- Cd4MgSSe4 (space group R3m, #160): HSE computed minimum vertical band gap 1.801 eV
- C2H12Tl2N2 (space group P21/c): B3PW91 computed VBM–CBM gap 5.06 eV
- FLaTe (space group P4/nmm, #129): SevenNet-l3i5 (machine-learned potential) B0 66 GPa
- Mg2PbCl6 (space group P-31m): GLLB-SC (remark: doubtful) directional harmonic mean hole mass ⟨1/mh*⟩⁻¹ 1.095 m₀